{"formula": "monoclinic Sr4LaMn5O13", "sg": "Pm", "xc": "PBE+U", "net spin moment [μ_B/atom]": 0.87}